DFT results

When cuspidine-type Ga2Gd4O9 is calculated with DFT (r2SCAN) (remark: the magnetic order is undecided), the magnetization M is 0.00 Bohr magnetons per atom.